Within DFT (LDA), NbAuLi (space group Cmme) is found to have a density of states within about 0.2 eV of the Fermi energy of 0.460 states/eV per atom.
Within DFT-r2SCAN, Heusler TiRu2Ga (space group Fm-3m) is found to have a D_calc of 9.543 g/cm^3, a mean nearest-neighbor separation of 2.624 angstrom, a lattice parameter along the a axis of 6.060 angstrom and an average distance from the Ti site to its 8 nearest neighbors of 2.624 angstrom.
Within MACE-MPA-0 (machine-learned potential), K2BaTa2O7 (space group I4/mmm) (16 GPa) is found to have a V/N of 14 Å3/atom.
Within DFT-PBEsol, Ba2MgS2I2 (space group I4/mmm) is found to have an E_f of -1.9 eV atom⁻¹.
Within PBEsol+D3(BJ), Cs2MgICl3 (space group Immm) is found to have a V/N of 33 Å3/atom.
Hf2Si2TeSe (space group P4mm) was studied in DFT-r2SCAN, where its E_f equals -0.9 eV atom⁻¹.
InAsS (space group P2_1/m) was studied in r2SCAN+SOC, where its E_f equals -0.5 eV atom⁻¹.
Ca2ZnTe3 (space group P-3m1) was studied in SCAN+rVV10, where its m_e* equals 0.36 m₀.
B3AlSb4 (space group Pm) was studied in HISS, where its V/N equals 20 Å3/atom.
Within DFT-HSE06, B3 MgO is found to have a calculated minimum vertical band gap of 5.222 eV. Experiment gives MgO (Fm-3m) a band gap of 7.8 eV (direct).
Within DFT-HSE06, SnVGe2 (space group Pmc21) is found to have a V/N of 20 Å3/atom.
Within DFT-PBEsol, Ti2Co3Al (space group P4/mmm) is found to have a compression modulus of 181 GPa.